| Crystal | Space group | Functional | Remark | Highest phonon wavenumber at q = 0 (without LO–TO splitting) [cm⁻¹] |
|---|---|---|---|---|
| tetragonal LaCoCd5 | P4/mmm, no. 123 | PBEsol | without LO-TO splitting | 192 |